r2SCAN-D4//PBE0-D3(BJ) run on gas-phase reaction TiF3 → TiF2 + F finished: heat of reaction, ΔH, at 298 K = 624.4 kJ/mol
optB86b-vdW on r2SCAN geometries run on titanium silicide (TiSi2) [Fddd], Al diffusing by the vacancy mechanism, on Si's site, paired with a vacancy of Si, axes a < b < c (remark: the same calculation in r2SCAN missed its lab check) finished: E_a for diffusion at constant c_v = 0.64 eV
RPBE ΔSCF on r2SCAN+rVV10 geometries run on bare (110) face of NiAl, C atom (in C2H6ClSi; bonded to 3 H and Si; one of 2 alike) of reacted SiMe2Cl2 (split into C2H6ClSi (on Al and Ni) and Cl (on Al and Ni)), coverage 1.08 per nm² (remark: its lab check passed, but had no case like this; other products may be lower) finished: C 1s core-level binding energy (CLBE, Fermi-level reference, aligned to one measured peak) = 283.82 eV
r²SCAN run on amorphous In-Ga-Zn oxide (In:Ga:Zn = 5:1:6), O atom (bonded to 1 In and 3 Zn; 3.29 Å from the defect) at an O vacancy holding two H (charge +2; as one H on metal and a hydroxyl; the missing O was bonded to 1 In and 3 Zn; nearest metals Zn at 1.8 Å, In at 2.0 Å, Zn at 2.4 Å, Zn at 2.4 Å and In at 3.6 Å) (remark: not checked against measurements; a learned potential made the glass; includes a lasting rearrangement of the glass; without the cell's charged background, about 0.2 eV higher per unit of positive charge; with the core hole its sign may differ) finished: ΔE_B(O 1s, initial state) with respect to the pristine-film O average = 0.19 eV, defect-induced initial-state shift in the O 1s binding energy of the same atom = -0.23 eV
r2SCAN+rVV10 run on short-circuited TaN(111)/Al0.67Sc0.33N(0001)/TaN(111) capacitor with a wurtzite film and Ta-terminated electrodes, 8 cation planes thick, ordered alloy with zigzag chains of the rarer cation, rock-salt TaN strained to fit the film, abrupt single-domain model (remark: the same calculation in HSE06 missed its lab check; the electrode is strained by up to 5.4%; a band edge is near the Fermi level in r2SCAN+rVV10, so carriers may spill into the film) finished: E_C − E_F at the interface that the polarisation points away from = 0.80 eV, electron SBH at the interface on the head side of the polarization vector = 0.07 eV, Schottky barrier for holes Φ_Bp (P away from the contact) = 2.27 eV, hole Schottky barrier height with polarization pointing toward the interface = 3.00 eV
r²SCAN run on amorphous oxide with a metal composition of In:Ga:Zn = 3:1:2, Ga atom (bonded to 4 O; 3.30 Å from the defect) at an O vacancy (charge +2; the missing O was bonded to 2 In and 2 Zn; nearest metals Zn at 2.1 Å, In at 2.4 Å, In at 2.5 Å, Zn at 2.5 Å and In at 3.2 Å) (remark: not checked against measurements; a learned potential made the glass; without the cell's charged background, about 0.2 eV higher per unit of positive charge; with the core hole its sign may differ) finished: ΔE_B(Ga 1s, initial state) with respect to the pristine-film Ga average = -0.06 eV, defect-induced initial-state shift in the Ga 1s binding energy of the same atom = -0.03 eV
r2SCAN+rVV10//rev-vdW-DF2 run on surface reaction AlH(acac)(ads) → AlH(ads) + acac(ads) on Al/Sc-terminated Al3Sc(111), acac: acetylacetonate (remark: this method puts whole depositions too far uphill) finished: ΔE_rxn (species adsorbed separately) = 0.11 eV
r2SCAN+rVV10 run on Pca2₁ HfO2 with Gd on 12.5% and Nb on 12.5% of the cation sites, stress-free, one quasi-random Hf24Gd4Nb4O64 cell finished: volume per cation = 33.77 Å^3, average polar distortion amplitude per anion, measured from the fluorite positions = 0.286 Å
rev-vdW-DF2//r2SCAN+rVV10 run on α-AlF3(01-12) with one added AlF3 unit, reaction AlH2* + F* + H2(g) → AlH3* + HF(g) at the added Al atom (originally bonded to 5 F), 1.92 nm² cell (remark: not checked against measurements; a state may be metastable) finished: reaction energy of the ligand uptake step = 2.20 eV
r2SCAN + T-matrix and Boltzmann transport run on indium phosphide (InP), In-site Ti (Ti_{In}), charge +1, no free-carrier scattering, 1e20 defects/cm³ (remark: this method missed its lab check on dopants that give free carriers; the defect's scattering is probably a little low) finished: average phonon-defect scattering rate at 0.5 THz = 0.056 ns⁻¹, average phonon-defect scattering rate at 1 THz = 1.4 ns⁻¹, average phonon-defect scattering rate at 1.5 THz = 11 ns⁻¹, average phonon-defect scattering rate at 2 THz = 35 ns⁻¹, average phonon-defect scattering rate at 3 THz = 88 ns⁻¹
LC-ωPBE-D3(BJ)/SMD//B3LYP-D4 with no outer waters run on ligand substitution [Ni(H2O)6]²⁺ + CH2N5⁻ ⇄ [Ni(CH2N5)(H2O)5]⁺ + H2O in aqueous medium, ligand, in any protonation state: 5-aminotetrazolate (remark: the same calculation in ωB97M-V/SMD missed its lab check; the method's mean absolute error on like measurements is 8.8 log units) finished: log10 of the stability constant at 25 °C = 7.7
ωB97X-D3(BJ) run on gaseous BMe(NH3), name: ammine(methyl)boron finished: boron–carbon distance = 1.582 Å, boron–nitrogen distance = 1.693 Å, angle between the B–C and B–N bonds = 102 deg
RPA@PBEsol//r2SCAN+rVV10 run on acetylacetone (enol) adsorbed on TiN(111), with a full layer of O in the places of the next N, coverage 1.08 per nm², intact (remark: not checked against measurements; an idealized termination; at best metastable, as a reacted form is lower in r2SCAN+rVV10; a bond of the surface opens) finished: adsorption energy, defined as E(adsorbate/surface) − E(surface) − E(free adsorbate) = -0.80 eV
r2SCAN-D4//ωB97X-D3(BJ) run on gas-phase ion-pair formation e⁻ + Sn(acac)2 → Sn(acac)⁺ + acac⁻ + e⁻, acac: acetylacetonato (remark: not checked against measurements) finished: thermodynamic threshold energy at 0 K = 6.51 eV
LAK on r2SCAN geometries run on Ge (Fd-3m) with C on 0.781% of the Ge sites (3.4×10²⁰ cm⁻³), periodic array of neutral dopants, at the undoped r2SCAN lattice, no spin-orbit coupling, conduction band edge taken at L (remark: not checked against measurements) finished: E_V(doped) − E_V(undoped) with the host cores aligned = -0.009 eV, unfolded weight at the valence band edge E_v = 98 %, projection of the VBM state onto C = 0.5 %, doping-induced conduction band edge shift (aligned at the host cores) = -0.057 eV, unfolded spectral weight of the conduction band minimum = 92 %, C contribution to the conduction band minimum = 1.0 %
r2SCAN on r2SCAN+rVV10 geometries run on unsupported (100) slab of rutile TiO2 (space group P42/mnm) containing 6 cation layers, 2×2 cell, with 3 × (O replaced by NH) on each face per 54 Å² cell (remark: not checked against measurements; sensitive to the arrangement of H) finished: magnitude of the vacuum potential step across the slab = 0.03 eV
B2GP-PLYP-D3(BJ)//ωB97X-D3(BJ) run on gas-phase dissociative ionization e⁻ + Sn(allyl)Me3 → Sn(allyl)Me2 + CH3⁺ + 2 e⁻ (remark: not checked against measurements) finished: thermodynamic threshold energy at 0 K = 12.65 eV
r2SCAN+rVV10 run on α-cristobalite SiO2(101) with 2.4 OSiMe3 and 2.4 OH per nm², O atom (in CO2; bonded to C) of reacted CO2 (turned into C2H3O2 (with CH3 from the slab, on Si)), coverage 0.61 per nm² (remark: one of several forms of this termination; other products may be lower) finished: oxygen–carbon bond length = 1.21 Å, height z (z = 0 at the top heavy atom of the adsorbate-free surface) = 0.8 Å
r2SCAN ΔSCF on r2SCAN+rVV10 geometries run on bare (100) face of MgO, N atom (in C2H6N; bonded to 2 C, and to Mg of the surface) of the adsorbed product of the step SiMe3(NMe2) → SiMe3* + NMe2*, coverage 0.71 per nm² (remark: not checked against measurements; the product may have lower forms) finished: N 1s core-electron binding energy (CEBE) relative to that of N with 2 C and one Si as bonded neighbours in the free Me3SiNMe2 molecule = -3.28 eV, N 1s core-electron binding-energy shift excluding final-state relaxation, relative to N coordinated by 2 C and Si in gas-phase SiMe₃(NMe₂) = -2.14 eV, N 1s XPS shift, final-state part (ref. N bonded to 2 C and 1 Si in SiMe3(NMe2) gas) = -1.14 eV
HSE06 on r2SCAN geometries run on amorphous gallium-zinc oxide (2:1 Ga:Zn), Zn atom (bonded to 4 O at 1.91 to 2.12 Å), defect-free, quenched sample 1 (remark: such values missed their lab check; a learned potential made the glass) finished: zinc-67 quadrupolar coupling C_Q = 24.7 MHz
RPBE//rev-vdW-DF2 run on reaction SiI* → I* + Si* on Mo/Si-terminated tetragonal MoSi2(110) (remark: not checked against measurements) finished: ΔE_rxn (species adsorbed separately) = -0.36 eV
r²SCAN run on amorphous InGaZnO4 of low density (4.75 g/cm³), Zn atom (bonded to 3 O and 1 H; to 3 O without the defect; 1.87 Å from the defect) at interstitial H (charge -1; as H on metal; nearest metals In at 1.9 Å, Zn at 1.9 Å, In at 2.3 Å, Ga at 3.1 Å and In at 3.3 Å) (remark: not checked against measurements; a learned potential made the glass; usually not the lowest form at this charge; includes a lasting rearrangement of the glass; without the cell's charged background, about 0.2 eV higher per unit of positive charge; with the core hole its sign may differ) finished: ΔE_B(Zn 1s, initial state) with respect to the pristine-film Zn average = 0.22 eV, defect-induced initial-state shift in the Zn 1s binding energy of the same atom = -0.60 eV
PBEsol run on marcasite-type NiAs2, r2SCAN structure, axes c < a < b finished: product of bulk resistivity and electron mean free path for current along a, with constant mean free path = 15.0 ×10⁻¹⁶ Ω m², ρλ along the b axis at constant λ = 16.2 ×10⁻¹⁶ Ω m², ρλ along the c axis at constant λ = 12.8 ×10⁻¹⁶ Ω m², resistivity scaling figure of merit ρλ (constant-λ approximation, from orientation-averaged σ) = 14.5 ×10⁻¹⁶ Ω m²
HSE06 ΔSCF run on Si4O5N2/Si(001) interface, Si atom (bonded to 2 O at 1.61 Å, 1 N at 1.72 Å and 1 S at 2.12 Å; bonded to the added S; 2.8 Å into the amorphous Si4O5N2 from the interface) at an N dangling bond (backed by two Si) with S in place of the N (charge 0; 4.8 Å into the amorphous Si4O5N2 from the interface) in a stack (remark: atoms' shifts narrowly missed their lab check; one small model of the interface; the frozen core made Si's shifts 12% too large in test molecules; includes this model's interface dipole) finished: binding-energy shift of the Si 2p photoemission line from its mean position in the defect-free Si interior = 3.31 eV
DD-PBE0 on HSE06 geometries run on 4H-SiC, Si-site Ga (Ga_{Si}), 4H polytype, charge 0, spin 1/2, on the hexagonal site of Si, about C1 symmetry, nucleus: Si with 4 C at 1.87 to 1.91 Å, 1.87 Å from the atom with the most spin finished: net spin within the atom's Voronoi cell = 0.008 electrons
RPBE on r2SCAN+rVV10 geometries run on Ru adatom on a free-standing GaS monolayer containing a single top-layer S vacancy (remark: not checked against measurements; a trap on the path costs more to leave; from below, a trap on the path costs more to leave; the highest hop lies on one face, not in the crossing; leaving the opening costs more) finished: through-layer migration barrier for an atom landing on the upper face, relative to its landing site = 2.42 eV, E_a for penetration of the sheet from below, from the landing site = 0.16 eV
LAK on r2SCAN geometries run on amorphous In2O3, In atom (bonded to 5 O; 2.63 Å from the defect) at interstitial H (charge +1; as a hydroxyl; nearest metals In at 2.6 Å, In at 2.6 Å, In at 2.6 Å, In at 3.1 Å and In at 3.5 Å) (remark: such values missed their lab check, which had only other elements; a learned potential made the glass) finished: C_Q (e²qQ/h) of ¹¹⁵In = 201 MHz
ωB97M-V//ωB97X-D3(BJ) run on cleavage of the SnH(NH2)–NH2 bond in gas-phase SnH(NH2)2 (remark: not checked against measurements) finished: bond cleavage energy at 0 K = 1.57 eV
r2SCAN+rVV10//rev-vdW-DF2 run on conversion of adsorbed AlH(CH3)2 and adsorbed TaCl5 into adsorbed AlH(CH3)2Cl and adsorbed TaCl4 on Al-terminated Al3Ta(110) (remark: this method puts whole depositions too far uphill; the program warned about an electronic state) finished: ΔE_rxn (species adsorbed separately) = -0.56 eV
LAK on r2SCAN geometries run on amorphous oxide with a metal composition of In:Ga:Zn = 2:3:1, H atom (of a hydroxyl; nearest O at 0.974 and 2.52 Å; its O has Ga at 2.00 Å (which has 4 O), In at 2.28 Å (5 O), Zn at 2.37 Å (5 O)) at interstitial H (charge +1; as a hydroxyl; nearest metals Ga at 2.4 Å, Zn at 2.8 Å, In at 2.8 Å, In at 3.4 Å and In at 3.5 Å) (remark: such values missed their lab check, which had only other elements; a learned potential made the glass) finished: nuclear quadrupole coupling constant C_Q of ²H = 0.279 MHz, electric-field-gradient (EFG) asymmetry η = 0.08
TASK on r2SCAN geometries run on heavily doped InAs (F-43m) with 1.56% substitution of As by Te ([Te] = 2.8×10²⁰ cm⁻³), periodic array of neutral dopants, at the undoped r2SCAN+rVV10 lattice, no spin-orbit coupling (remark: not checked against measurements; the sampled k-points may miss some valleys) finished: Fermi energy measured from the bottom of the conduction band = 1.122 eV
CCSD(T)//ωB97X-D3(BJ) run on gas-phase dissociative electron attachment e⁻ + Sn(tBu) → Sn⁻ + tBu (remark: not checked against measurements) finished: thermodynamic threshold energy at 0 K = 0.60 eV